intermetallic MgTaZn<sub>2</sub> (space group Fm-3m) by MACE-MPA-0 (machine-learned potential) → minimum optical phonon frequency ω<sub>min</sub> at the Γ point (imaginary modes negative) 137.4 1/cm
TaW5 (space group Cmmm), -3.6% uniaxial strain along [001] by r2SCAN meta-GGA → minimum optical phonon frequency ω<sub>min</sub> at the Γ point (imaginary modes negative) 144.8 1/cm